DFT results

At the r²SCAN level, ScMnNa2Se4 [P2/m] shows a magnetic moment at the Mn site of 4.01 μB. According to r²SCAN, RhY4 [I41/amd] has a magnetic moment at the Y site of 0.06 μB. At the r2SCAN+U level, Cr2Cu5O10 [P-1] shows a magnetic moment at the Cr site of -0.37 μB. At the r2SCAN+rVV10 level, Y8GeSb5 [I-4] shows a magnetic moment at the Ge site of -0.07 μB. At the r2SCAN+U+rVV10 level, V2AgCsCl8 [P-3] shows a magnetic moment at the V site of 1.66 μB. At the r²SCAN level, MnRhPd6 [C2/m] shows a magnetic moment at the Rh site of 1.18 μB. According to r²SCAN, AlCo3Y2 [R-3m] has a magnetic moment at the Y site of -0.21 μB and a magnetic moment at the Co site of 1.72 μB. At the r2SCAN+rVV10 level, Rb3CeAc2Se6 [C2/m] shows a magnetic moment at the Ce site of 1.02 μB. According to r²SCAN, FePd5 [P-62m] has a magnetic moment at the Fe site of 3.60 μB. At the r2SCAN+rVV10 level, C4H10CuN12 [P21/c] shows a magnetic moment at the Cu site of 0.64 μB. According to r²SCAN, Fe4MnSc [F-43m] has a magnetic moment at the Sc site of -0.52 μB, a magnetic moment at the Mn site of 3.84 μB and a magnetic moment at the Fe site of 2.63 μB. According to r2SCAN+U, CeMnO5As [C2/c] has a magnetic moment at the Ce site of 0.94 μB and a magnetic moment at the Mn site of 3.89 μB. According to r2SCAN+rVV10, MnTeSe [P3m1] has a magnetic moment at the Mn site of 3.50 μB, a magnetic moment at the Te site of -0.25 μB and a magnetic moment at the Se site of -0.14 μB. According to r²SCAN, Sc2MnRu5B2 [P4/mbm] has a magnetic moment at the Mn site of 3.16 μB. According to r2SCAN+rVV10, NpNaCsCl6 [P-31c] has a magnetic moment at the Np site of 2.86 μB. At the r²SCAN level, La2Ni15Rh2 [R-3m] shows a magnetic moment at the La site of -0.11 μB and a magnetic moment at the Rh site of 0.66 μB. At the r²SCAN level, Co5Mn2V [I4/mmm] shows a magnetic moment at the V site of -0.36 μB and a magnetic moment at the Mn site of 3.46 μB. At the r²SCAN level, Fe19GaN5 [P4/m] shows a magnetic moment at the Ga site of -0.14 μB. According to r2SCAN+U, In2MnSbO8 [Cmmm] has a magnetic moment at the Mn site of 2.58 μB. At the r²SCAN level, half-Heusler MnCoTe shows a magnetic moment at the Co site of 0.17 μB and a magnetic moment at the Mn site of 3.75 μB. According to r2SCAN+rVV10, Cu2Pb2Cl7 [C2/m] has a magnetic moment at the Cu site of 0.36 μB. At the r2SCAN+rVV10 level, CsNaReS4 [P21/m] shows a magnetic moment at the Re site of 0.45 μB. At the r2SCAN+U level, Mn3CoLi4O8 [C2/m] shows a magnetic moment at the Co site of -2.55 μB. According to r²SCAN, CoMoNb6 [I4/mmm] has a magnetic moment at the Mo site of 0.07 μB and a magnetic moment at the Co site of 1.51 μB.